DFT results

C13H10BrClN2PdS (P-1) by r²SCAN+rVV10 → electron effective mass 19.00 m_e
C12H10Na2O6P2 (C2/c) by r²SCAN+rVV10 → nearest neighbours (H–O) 1.01 Å, nearest neighbours (H–C) 1.08 Å, nearest neighbours (C–C) 1.39 Å, nearest neighbours (P–O) 1.51 Å, nearest neighbours (Na–O) 2.26 Å
AgPd2NiSc4 (R-3m) by r²SCAN → absorption of a small sphere in water (400 to 700 nm) 28 μm²/μm³, absorption of a small sphere in water (700 to 1350 nm) 8.3 μm²/μm³
TaCrBiO6 (Cmm2) by r²SCAN+U → energy above hull 124 meV/atom, density 8.15 g/cm³, formation energy with spin-orbit coupling -2.194 eV/atom
HfCdSiO5 (C2/c) by HSE → calculated band gap 4.62 eV
Sc3Te2Se2 (C2/m) by r²SCAN+rVV10 → absorption of a small sphere in water (400 to 700 nm) 8.6 μm²/μm³, absorption of a small sphere in water (700 to 1350 nm) 7.8 μm²/μm³
BiAu3Sr4 (I4/mmm) by r²SCAN → nearest neighbours (Sr–Au) 3.30 Å, nearest neighbours (Sr–Bi) 3.41 Å
Ag5Br7 (P-1) by HSE → calculated band gap 0.00 eV
Na2PH (Cmcm) by HSE → calculated band gap 2.20 eV
Re2Rb3NCl10 (I4/mmm) by r²SCAN+rVV10 → electron effective mass 3.00 m_e
Pt3Rh3Mn2 (Pmmm) by r²SCAN → states at the Fermi level per eV per atom of its element (Mn 3d) 0.30, states at the Fermi level per eV per atom of its element (Rh 4d) 0.91, states at the Fermi level per eV per atom of its element (Pt 5d) 0.48
CuSr2 (C2/m) by r²SCAN → formation energy 0.00 eV/atom
Mg3Au2Ga (Immm) by r²SCAN → states at the Fermi level 0.30 per eV per atom
Co2YSr3O8 (Pm) by r²SCAN+U → mean Bader charge (Sr) 1.59 e, mean Bader charge (Y) 2.22 e, mean Bader charge (Co) 1.59 e, mean Bader charge (O) -1.27 e
ordered Ta0.25Nb0.75C (Cmmm) by r²SCAN → interband ε2 (0.5 eV) 31, interband ε2 (0.75 eV) 30, interband ε2 (1 eV) 12, interband ε2 (1.25 eV) 8.7, interband ε2 (1.5 eV) 9.0, interband ε2 (2 eV) 9.1
GaPtPdTi (F-43m) by r²SCAN → electrons per atom (filled shells, Ga 4s) 1.2, band centre from the Fermi level (filled shells, Ga 4s) -7.56 eV, electrons per atom (filled shells, Ga 4p) 2.5, band centre from the Fermi level (filled shells, Ga 4p) -3.97 eV